First-principles data

V5S2Se4Te4 (P3m1), on the lattice of Sn5S2Se4Te4 / rev-vdW-DF2 / magnetization M 0.41 μB per atom
molybdenum dioxide (MoO₂) (Pa3̄), shear strain of +2.4% between the [001] and [110] directions / PBEsol / magnetization M 0.61 μB per atom
cesium manganese iodide (CsMnI₃) (Pm3̄m) / HSE06 / magnetization M 0.00 μB per atom
ordered Hf₀.₂₅Zr₀.₇₅CoPdIn (P4̄3m) / HSE06 / magnetization M 0.47 μB per atom
Ga₄MnNi₅ (P4/mmm), under an applied pressure of 20 GPa / PBEsol / magnetization M 0.39 μB per atom
MnFe8Pd2Ni (Pmm2), -1.2% uniaxial strain along [001] / PBEsol (remark: doubtful) / magnetization M 1.31 μB per atom
MnPdSeS3 (Cm), +1.6% uniaxial strain along [010] / LDA / magnetization M 0.45 μB per atom
Fe3SnS2 (P63/mmc) / HSE06 / magnetization M 1.46 μB per atom
Ge₃V₅ (P6₃/mcm) / r2SCAN (remark: doubtful) / magnetization M 0.29 μB per atom
MoPtAgAl (F-43m) / PBEsol / magnetization M 0.25 μB per atom
Fe₂Sb₃ (R3̄c) / PBEsol+SOC / magnetization M 0.18 μB per atom
CmO₂ (Fm3̄m), -1% equibiaxial strain in (111) / PBEsol+SOC / magnetization M 1.86 μB per atom
paramontroseite vanadium dioxide (Pnma) / PBEsol / magnetization M 0.33 μB per atom
CoNbTaTi (F4̄3m), in the TiTaMoCo lattice / HSE06 / magnetization M 0.08 μB per atom
zircon-type CrLuO₄, AFM, alternating (001) planes / HSE06 / magnetization M 0.00 μB per atom
WCoNi2Ge2 (P4mm), on the lattice of WPdNi2Ge2 / PBEsol / magnetization M 0.24 μB per atom